Simulation summary

An As atom occupying a Ti lattice site (AsTi) in cubic C1 Ti2 [Fd-3m] (1 in 32) was studied in DFT (r2SCAN), where its lattice parameter along the a axis equals 8.633 Å, its mean dopant–neighbour distance over the 3 closest atoms equals 2.569 Å and its change in cell volume per atom equals 0.470 %.
Within HSE12s, orthorhombic Fe1 Ge1 Nb1(010) [Pnma] (5.7 Å film) (remark: doubtful: it includes the strain energy of another functional's geometry) is found to have a γ_surf of 2.8 J/m2.